Formula, Space group, Case, Method, Remark, Result
trigonal Hf2TiC3, "P-3m1, #164", "neutral carbon interstitial, pure-element reservoirs, 24-atom supercell", r²SCAN, -, E_f 3.23 eV
tetragonal ordered Sr0.5Ba0.5H2, "P4/mmm, #123", "(101) facet, film thickness 10.6 Å", PBE, -, specific surface energy 0.25 J m-2
tetragonal TiVC2, "P4/mmm, #123", "(110) facet, film thickness 10.5 Å", r²SCAN, -, computed E_gap 0.00 eV
monoclinic ordered AlP0.75As0.25, "Cm, #8", "(010) facet, film thickness 5.9 Å", PBE, -, CBM depth below vacuum 5.15 eV
monoclinic HfSnS2Se2, "Pm, #6", "two-dimensional structure, 2-layer-thick film", LDA, -, cleavage energy Ecl 0.26 J m-2
rhombohedral B3N2P, "R32, #155", "silicon dopant on a nitrogen site (site 2 of 2), site fraction 1/12", PBEsol+D3, -, computed width of the largest electronic gap close to EF 0.625 eV; computed HOMO-LUMO gap 0.000 eV
CsCl-type LiPd, "Pm-3m, #221", "nickel dopant on a palladium site, site fraction 1/16", vdW-DF2, doubtful: it includes the strain energy of another functional's geometry, substitutional energy 1.15 eV
Na4Cl3Br, Immm, under -0.75% of biaxial strain in the (100) plane, PBE, -, computed width of the largest electronic gap close to EF 4.737 eV; computed HOMO-LUMO gap 4.737 eV